Calculations on wurtzite CdSe (P6₃mc) in which Br replaces 6.25% of the Se atoms, a dopant density of 1.1×10²¹ cm⁻³ (periodic dopants (q = 0), undoped r2SCAN+rVV10 cell) with r²SCAN (remark: the same calculation in HSE06 missed its lab check) yield a change from spin-orbit coupling in the optical effective mass (undoped host with as many electrons in rigid bands) of 0.0 %.